DFT results

Formula & Symmetry & Case & Method & Electron affinity [eV] & experiment \\
\hline
rock-salt BaS & Fm-3m & (110) surface, 15.7 Å film & PBE+D3(BJ) & 2.10 & BaS (cubic, Fm-3m): electron affinity = 0.84 eV (800 K) \\